First-principles data

compound	system	method	remark	initial-state contribution to the O 1s binding energy shift from the average over O atoms in the defect-free film [eV]	initial-state O 1s core-level shift (CLS) from the same atom's binding energy in the pristine structure [eV]
InGaZnO4 quenched into the amorphous state at 3 K ps⁻¹	O atom (bonded to 1 In, 2 Ga and 1 Zn; to 1 In, 1 Ga and 1 Zn without the defect; 2.60 Å from the defect) at an O vacancy holding one H (charge +1; as H on metal; the missing O was bonded to 3 Ga; nearest metals Ga at 1.6 Å, Ga at 2.1 Å, Ga at 2.7 Å, Ga at 2.8 Å and In at 3.3 Å)	DFT (r2SCAN)	not checked against measurements; a learned potential made the glass; includes a lasting rearrangement of the glass; without the cell's charged background, about 0.2 eV higher per unit of positive charge; with the core hole its sign may differ	0.10	-0.07